Computed values

| crystal | symmetry | method | remark | net magnetization [Bohr magnetons per atom] |
|---|---|---|---|---|
| hexagonal Ru3LuB2 | #191 | r2SCAN | - | 0.00 |
| Ho2ZnTiO6 | P21/c | PBEsol | 4f moments left out | 0.00 |
| tetragonal HgLa2O2Se2 | #137 | r2SCAN | - | 0.00 |
| tetragonal CdHgSiSe4 | #82 | r2SCAN+rVV10 | - | 0.00 |